DFT results

4H-CSi, complex formed by a Cl-on-C substitution and a Be-on-Si substitution, 4H polytype, charge 0, spin 1/2, on the hexagonal site of C and the quasi-cubic site of Si, about C1 symmetry, nucleus: Cl with 3 Si at 2.21 to 2.50 Å and 1 Be at 2.23 Å, part of the defect, 2.5 Å from the atom with the most spin by PBEsol on HSE06 geometries (remark: the sign means little, as η is near 1) → quadrupole coupling eQVzz/h of ³⁵Cl 16.1 MHz
monoclinic ZrO2 in P21/c, Cl on O's site next to Si on Zr's site, charge 0, spin 1/2, on the O site with 3 Zr at a mean 2.09 Å, about C1 symmetry, nucleus: Cl with 1 Si at 2.35 Å, 2 Zr at 2.54 Å and 1 O at 2.70 Å, part of the defect, 2.54 Å from the atom with the most spin by PBEsol on HSE06 geometries (remark: this charge is never the stable one) → quadrupole coupling eQVzz/h of ³⁵Cl -21.1 MHz, net spin on the atom (in its Voronoi cell) 0.009 electrons